Simulation summary

crystal & space group & system & method & result \\
\hline
Al$_6$TaV$_3$O$_{16}$ & P$\bar{1}$ & - & a learned potential, Reuss's bound at 300 K, on a structure that the potential relaxed and DFT didn't & Reuss-averaged bulk modulus B$_R$ at room temperature (ML potential) 232.2 GPa \\
(1 1 $\bar{1}$)-oriented SrCeBiAuO$_6$ surface & Pm & - & r2SCAN & surface energy 0.87 J/m² \\
SbAsSe$_4$ & Cm & - & r2SCAN+rVV10 & theoretical VBM–CBM gap 0.85 eV \\
Fe$_2$(S$_2$)(SO$_4$)$_2$·22H$_2$O & P$\bar{1}$ & - & r2SCAN+rVV10 & shear modulus μ 9 GPa; E 24 GPa \\
V9InSn2 & P-3c1 & double counting: fixed, bands: pbesol, kelvin: 600 & PBEsol+DMFT at 600 K with a fixed double counting, paramagnetic & DMFT spectral gap in the paramagnetic state 0.0 eV; correlation-induced mass enhancement calculated with DMFT 1.53; Sommerfeld coefficient γ per formula unit from DMFT 84.5 mJ/(mol K²); maximum single-axis long-lived local moment of the paramagnetic phase from DMFT 0.58 μB; maximum root-mean-square z component of the instantaneous local moment in DMFT 2.03 μB \\
BiPtS$_3$ & C2/m & - & r2SCAN+rVV10 & theoretical density 7.39 g/cm³; energy above the convex hull of competing phases 118 meV per atom; cohesive energy 3.93 eV per atom \\
Rh2SbTe6 & R-3 & - & r2SCAN+rVV10 & theoretical density 7.69 g/cm³; energy above the convex hull of competing phases 21 meV per atom; cohesive energy 3.62 eV per atom; N(E$_F$) 0.28 per eV per atom \\
Hf$_2$N$_2$S & Immm & - & evGW0 & theoretical VBM–CBM gap 3.46 eV \\
BeZnP$_2$ & Pca2$_1$ & - & HSE06 & theoretical smallest valence-to-conduction band separation at the same k-point 1.92 eV \\
Nb$_4$S$_5$ & Cmc2$_1$ & - & r2SCAN+rVV10 & shear modulus μ 69 GPa; E 175 GPa \\
PdHf$_2$O$_5$ & P$\bar{1}$ & - & r2SCAN & theoretical density 9.45 g/cm³; energy above the convex hull of competing phases 89 meV per atom; cohesive energy 6.79 eV per atom; N(E$_F$) 0.09 per eV per atom \\
Al$_2$ZrS$_5$ & P3m1 & - & r2SCAN+rVV10 & volume per atom 20.9 Å³/atom \\
Mo$_2$O(PO$_4$) & I4$_1$/amd & - & r2SCAN+U & shear modulus μ 68 GPa; E 179 GPa \\
(1 0 1)-oriented chalcopyrite cadmium germanium arsenide surface & - & - & r2SCAN+rVV10 & surface energy 0.81 J/m² \\
HgBe$_4$Se$_5$ & I$\bar{4}$ & - & r2SCAN+rVV10 & magnetic moment per atom 0.00 Bohr magnetons per atom \\
NaHg$_4$SbSe$_3$ & P$\bar{4}$3m & start: HSE06 & G0W0@HSE06 with spin-orbit coupling & G0W0 class margin 0.40 eV; signed inversion gap at the G0W0 level (negative when bands are inverted) -0.71 eV; persistent inversion energy in the single-shot GW approximation -0.40 eV \\
ZrNb$_2$O$_5$ & C2/m & - & r2SCAN & volume per atom 12.8 Å³/atom \\
La$_5$Cr$_5$O$_{14}$ & C2/c & - & HSE06 & ΔE$_f$ -2.96 eV per atom \\
TiMnGe & P$\bar{6}$2m & - & PBEsol & volume per atom 13.3 Å³/atom \\
NiZrWN$_4$ & Pnma & NM calculation & r2SCAN & volume per atom 12.0 Å³/atom \\
InZrN & Pnma & - & r2SCAN & magnetic moment per atom 0.00 Bohr magnetons per atom \\
(0 2 1)-oriented FeNi$_2$Ge$_3$ surface & Pnma & - & PBEsol & surface energy 1.69 J/m² \\
Mn$_2$Te$_2$Se & C2/m & - & r2SCAN+rVV10 & volume per atom 23.9 Å³/atom \\
Cr$_2$GaGe & I4/mcm & - & r2SCAN & magnetic moment per atom 0.00 Bohr magnetons per atom \\